Simulation summary

* RhIrZn4Ge2 in P-6m2, #187: r2SCAN resistivity times mean free path along worst axis 83.4 ×10⁻¹⁶ Ω m²
* β-V4As3: r2SCAN resistivity times mean free path along worst axis 71.4 ×10⁻¹⁶ Ω m²
* Sc2CrMn3 in C2, #5: r2SCAN resistivity times mean free path along worst axis 48.1 ×10⁻¹⁶ Ω m²
* Zr2VN2 in C2/m, #12: r2SCAN resistivity times mean free path along worst axis 33.8 ×10⁻¹⁶ Ω m²
* Ti4SnN2Se in P-6m2: r2SCAN resistivity times mean free path along worst axis 33.1 ×10⁻¹⁶ Ω m²
* CaCu in P63/mmc, #194: r²SCAN+rVV10 resistivity times mean free path along worst axis 17.6 ×10⁻¹⁶ Ω m²
* PdInSn3 in C2/m, #12: r2SCAN resistivity times mean free path along worst axis 30.1 ×10⁻¹⁶ Ω m²
* BaLa5P6 in C2/m, #12: r²SCAN+rVV10 resistivity times mean free path along worst axis 31.1 ×10⁻¹⁶ Ω m²
* Sc2Ir5B2P in P4/mbm: r2SCAN resistivity times mean free path along worst axis 56.8 ×10⁻¹⁶ Ω m²
* Mg6Pt5 in Cmmm, #65: r2SCAN resistivity times mean free path along worst axis 27.0 ×10⁻¹⁶ Ω m²
* Mg2Ga3Al3 in Pmmm: r2SCAN resistivity times mean free path along worst axis 7.71 ×10⁻¹⁶ Ω m²
* Ni3Au2Ga2 in R-3m, #166: r2SCAN resistivity times mean free path along worst axis 9.89 ×10⁻¹⁶ Ω m²
* ScFeAl4 in Pmma, #51: r2SCAN resistivity times mean free path along worst axis 35.8 ×10⁻¹⁶ Ω m²
* Y2Pt4AuGe3 in P-4m2, #115: r2SCAN resistivity times mean free path along worst axis 28.8 ×10⁻¹⁶ Ω m²
* Cu4Zn5Si in C2/m, #12: r2SCAN resistivity times mean free path along worst axis 12.2 ×10⁻¹⁶ Ω m²
* YCoRu2C in P4/mmm, #123: r2SCAN resistivity times mean free path along worst axis 21.0 ×10⁻¹⁶ Ω m²
* ScNi2Pt in P4/mmm, #123: r2SCAN resistivity times mean free path along worst axis 15.1 ×10⁻¹⁶ Ω m², spin polarisation of current -12 %
* Ti2MnNiPd2Al2 in P-4m2, #115: r2SCAN resistivity times mean free path along worst axis 15.8 ×10⁻¹⁶ Ω m²
* BaAgIn2Ge in Imm2: r2SCAN resistivity times mean free path along worst axis 41.8 ×10⁻¹⁶ Ω m²
* Ba2GaAl3 in Pmm2: r2SCAN resistivity times mean free path along worst axis 142 ×10⁻¹⁶ Ω m², spin polarisation of current 19 %
* GdNiCuSi2 in I-4m2: r2SCAN resistivity times mean free path along worst axis 14.4 ×10⁻¹⁶ Ω m²
* Sc6MgIn in P4/mmm: r2SCAN resistivity times mean free path along worst axis 29.1 ×10⁻¹⁶ Ω m², spin polarisation of current 10 %
* Sc2Mg3Ag4 in P-3m1, #164: r2SCAN resistivity times mean free path along worst axis 14.5 ×10⁻¹⁶ Ω m²
* YbMgPd in Pnma, #62: r2SCAN resistivity times mean free path along worst axis 21.6 ×10⁻¹⁶ Ω m²
* Fe4Co in Fmmm, #69: r2SCAN resistivity times mean free path along worst axis 10.8 ×10⁻¹⁶ Ω m², spin polarisation of current 61 %
* Sc4O5 in I4/m: r2SCAN resistivity times mean free path along worst axis 18.7 ×10⁻¹⁶ Ω m²
* LaY3Se4 in P63/mmc, #194: r²SCAN+rVV10 resistivity times mean free path along worst axis 26.7 ×10⁻¹⁶ Ω m²
* ordered ZrSn0.5Si0.5Te in P-4m2, #115: r2SCAN resistivity times mean free path along worst axis 178 ×10⁻¹⁶ Ω m²
* Ti3Ru4Al in R-3m: r2SCAN resistivity times mean free path along worst axis 15.5 ×10⁻¹⁶ Ω m²
* MnFeCo14 in Cmmm, #65: r2SCAN resistivity times mean free path along worst axis 8.92 ×10⁻¹⁶ Ω m², spin polarisation of current 55 %
* alpha-Ti2Be17: r2SCAN resistivity times mean free path along worst axis 18.5 ×10⁻¹⁶ Ω m²
* Y4Pd in I-42d, #122: r2SCAN resistivity times mean free path along worst axis 71.0 ×10⁻¹⁶ Ω m², spin polarisation of current 52 %